CoPtSi2 [P21, No. 4], constrained to the CoNiSi2 lattice; PBEsol; calculated bandgap energy: 0.0 eV
Sr2PH [P3m1]; LDA; calculated bandgap energy: 1.5 eV